Calculated properties

adsorbate-free Rh(111), surface Rh atom (bonded to H and 9 Rh; level with the adsorbate-free surface's top heavy atom) beside the adsorbed product of the step Pt(MeCp)Me3 → Pt(MeCp)Me2* + Me*, at a coverage of 1.01/nm² by r²SCAN+rVV10 (remark: the product may have lower forms) -> bond length d(Rh-H) 1.92 Å, d_min(Rh–Rh) 2.66 Å, largest bonded Rh–Rh distance 2.72 Å